Simulation summary

r²SCAN shifted to the HSE06 gap run on CuFrF4 (space group P4/mbm) finished: refractive index at long wavelengths = 1.77, electronic permittivity = 3.13, refractive index at 589 nm = 1.85, birefringence at long wavelengths = 0.080, birefringence at 589 nm = 0.138, Abbe number = 11
DFT (r2SCAN) run on CsTa(PO4)2 (space group C2/m) finished: mean electron mass = 1.50 electron masses
hybrid DFT (HSE06) run on C24H24N10O8Zn (space group P-1) finished: calculated band gap = 3.19 eV
DFT (r2SCAN) run on Ga2Ta2Hf (space group P4/mbm) finished: mean interband ε2 from 800 to 2500 nm = 23
r²SCAN+U+rVV10 run on Mn2SrCsI8 (space group P-3) finished: nearest neighbours (Mn–I) = 2.66 Å, nearest neighbours (Sr–I) = 3.24 Å, nearest neighbours (Cs–I) = 4.27 Å
r²SCAN+rVV10 shifted to the HSE06 gap run on NH4Mg(HSO4)(SO4)·2H2O (space group P-1) finished: refractive index at long wavelengths = 1.54, electronic permittivity = 2.36, refractive index at 589 nm = 1.54, birefringence at long wavelengths = 0.020, birefringence at 589 nm = 0.020, Abbe number = 90
DFT (r2SCAN) run on Al3RhLa2 (space group R-3m) finished: reflectance (450 nm) = 56 %, reflectance (550 nm) = 60 %, reflectance (633 nm) = 61 %, reflectance (650 nm) = 62 %
r²SCAN+rVV10 run on KSbSe2 (space group P-1) finished: hole mass (at 7° from [111]) = 1.5 m_e, hole mass (at 16° from b) = 4.4 m_e, hole mass (at 18° from a) = 6.5 m_e
DFT (r2SCAN) run on VSb2 (space group Fddd) finished: field gradient Vzz (V) = 1.34 ×10²¹ V/m², field gradient's asymmetry (V) = 0.93, quadrupole coupling size (V) = 1.68 MHz, highest NQR line (V) = 0.328 MHz
r²SCAN+rVV10 run on C14H16ClNO2 (space group P21) finished: calculated band gap = 4.46 eV
DFT (r2SCAN) run on Ti4Nd2O11 (space group C2/c) (remark: 4f levels left out) finished: gap slope with pressure = 10.7 meV/GPa, calculated gap slope with log volume = -1.59 eV, hydrostatic bulk modulus = 148 GPa
DFT (r2SCAN) run on PdLaSr2 (space group Cmcm) finished: site moments (Sr) = 0.03 μB, site moments (La) = 0.09 μB